Simulation summary

crystal & symmetry & method & result \\
\hline
Y2Ag2In3 & C2/m & r2SCAN+rVV10 & electronic DOS in a window of about ±0.2 eV centered on the Fermi energy 0.399 states/eV per atom \\
InSb4Se7 & #164 & vdW-DF2 & electronic DOS in a window of about ±0.4 eV centered on the Fermi energy 0.241 states/eV per atom \\